{"compound": "wurtzite GaN", "space_group": "P63mc", "system": "Li on Ga's site next to interstitial Be, charge +1, spin 1/2, about Cs symmetry, nucleus: Ga with 4 N at 1.93 to 1.95 Å, 1.95 Å from the atom with the most spin, mean of 2 alike", "method": "PBEsol on HSE06 geometries", "quadrupole coupling eQVzz/h of ⁶⁹Ga [MHz]": 10.3, "net spin on the atom (in its Voronoi cell) [electrons]": -0.002}